| crystal | system | theory | remark | anharmonic wavenumber (Morse estimate) [cm-1] |
|---|---|---|---|---|
| hydroxylated α-cristobalite SiO₂(101) (single silanols, 4.9 OH/nm²) | band of the O-H stretch of weakly hydrogen-bonded OH bonded to Si (one mode per cell) at the reacting site after the step O-Mo(NMe2)3* → O-MoH(NMe2)2* + MeN=CH2 (earlier: Mo(NMe2)4 binds at O-H and loses NMe2 as HNMe2), 1.6 nm² cell | r2SCAN+rVV10 | such values missed their lab check in r2SCAN+rVV10; the product may have lower forms; rough for a hydrogen-bonded group | 2988 |